First-principles data

| compound | case | functional | remark | direct NMP hole capture cross section, 300 K, charge state -1 [cm²] |
|---|---|---|---|---|
| Ge-I | P–vacancy pair (E center), spin magnetic moments of 1 and 0 μB in charge states 0 and -1, respectively | DD-r2SCAN + one-dimensional multiphonon theory with HSE06 coupling | the spin is unsure; depends on the cell's size; from an extrapolated curve; near or past the s-wave limit, so it only shows fast capture; such values missed their lab check badly, and real capture can be far faster | 4.7e-14 |